Formula & Symmetry & Theory & Result \\
\hline
EuZn2Ge2 & I4/mmm & r2SCAN & Ge–Ge nearest-neighbor distance 2.51 Å; minimum Zn–Ge interatomic distance 2.56 Å; minimum Eu–Ge interatomic distance 3.29 Å \\
C$_8$H$_5$ClN$_2$O$_6$ & P$\bar{1}$, No. 2 & HSE06 & theoretical energy band gap 3.87 eV \\
Sc5Zr3 & Pmm2 & r2SCAN & (ρλ)_max (worst transport axis) 40.0 ×10⁻¹⁶ Ω m² \\
ZrMnZn11 & C2/m & r2SCAN & abs(C$_Q$) for Mn 20.3 MHz; maximum manganese nuclear quadrupole resonance (NQR) frequency 5.59 MHz \\
AgCu3Co4O12 & Im-3 & r2SCAN+U & m(Ag) 0.30 μ_B; m(Cu) 0.02 μ_B; m(Co) 0.04 μ_B; m(O) 0.12 μ_B \\
Mg$_{14}$SiBi & P$\bar{6}$m2, No. 187 & r2SCAN & EFG tensor eigenvalue V$_{zz}$ for Si 0.59 ×10²¹ V/m²; Si quadrupolar asymmetry parameter η$_Q$ 0.00; EFG tensor eigenvalue V$_{zz}$ for Bi 20.6 ×10²¹ V/m²; Bi quadrupolar asymmetry parameter η$_Q$ 0.00; abs(C$_Q$) for Bi 210 MHz; maximum bismuth nuclear quadrupole resonance (NQR) frequency 35.0 MHz \\
Rb$_2$LiNbSe$_4$ & Fddd, No. 70 & r2SCAN+rVV10 & EFG tensor eigenvalue V$_{zz}$ for Se 1.10 ×10²¹ V/m²; Se quadrupolar asymmetry parameter η$_Q$ 0.49 \\
Sc$_5$Rh$_4$Si$_6$ & Immm, No. 71 & r2SCAN & G-modulus 72.1 GPa; Young's modulus 185 GPa; Poisson ratio 0.28; density ρ 5.45 g/cm³; B 139 GPa; universal anisotropy factor A$_U$ 0.11 \\
CsNi(CN)2Cl & I4/mmm & r2SCAN shifted to the HSE06 gap & direct optical absorption onset E$_{onset}$ at 1 μm⁻¹ 4.19 eV; theoretical absorption threshold measured from the band-gap energy 0.23 eV; direct optical absorption onset E$_{onset}$ at 10 μm⁻¹ 4.19 eV; coefficient of direct absorption for 589 nm light 0.00 per μm; theoretical maximum power conversion efficiency of a 0.5 μm thick solar cell from direct absorption 0.0 % \\
YScAs & I4/mmm, No. 139 & r2SCAN & G-modulus 53.0 GPa; Young's modulus 130 GPa; Poisson ratio 0.23; density ρ 5.16 g/cm³; B 80.0 GPa; universal anisotropy factor A$_U$ 0.13 \\
Rb$_2$Na$_3$ReO$_6$ & C2/m, No. 12 & r2SCAN & electron density-of-states effective mass 3.5 m₀; conduction-band effective DOS at 300 K 1.7e+20 cm^-3; energy offset of the second conduction band from the first 0.29 eV; hole effective mass m$_p$* 9.7 m₀; density of states effective mass of holes 16 m₀; 300 K effective density of valence-band states N$_V$ 1.6e+21 cm^-3 \\
Fr$_2$IF & P4/nmm, No. 129 & r2SCAN+rVV10 & Bader volume averaged over Fr sites 43.6 Å^3; Bader volume averaged over I sites 62.0 Å^3; Bader volume averaged over F sites 17.6 Å^3 \\
LiAgTcCl6 & P-31c & r2SCAN shifted to the HSE06 gap & index of refraction at 589 nm for light polarized perpendicular to the c-axis 2.27; real part of the refractive index for E ∥ c at 589 nm 2.31 \\
K$_3$Bi$_2$V$_3$O$_{12}$ & C2/c, No. 15 & r2SCAN & Bader volume averaged over K sites 19.4 Å^3; Bader volume averaged over Bi sites 18.5 Å^3; Bader volume averaged over V sites 7.6 Å^3; Bader volume averaged over O sites 16.5 Å^3 \\
AgPuH$_2$Cl$_8$ & P$\bar{1}$, No. 2 & r2SCAN+rVV10 & DOS-weighted average of E − E$_{VBM}$ over occupied H 1s states -5.19 eV; number of electrons in occupied 3p states per Cl atom 5.3; DOS-weighted average of E − E$_{VBM}$ over occupied Cl 3p states -1.97 eV \\
Ta4Co5As5 & I-4 & HSE06 & theoretical direct band gap 1.95 eV; theoretical band gap with SOC 1.84 eV; theoretical lowest direct energy gap with spin–orbit effects 1.94 eV \\